According to r2SCAN+rVV10, HfLi2Cs2Po4 (C222) has a minimum Hf–Po interatomic distance of 2.80 Å, a minimum Li–Po interatomic distance of 2.88 Å and a minimum Cs–Po interatomic distance of 4.02 Å.
At the r2SCAN meta-GGA level, the 193Ir Mössbauer spectrum of LaIrPtAl2 (P4/nmm) shows an isomer shift at Ir nuclei with respect to a metallic Ir absorber of 0.52 mm/s.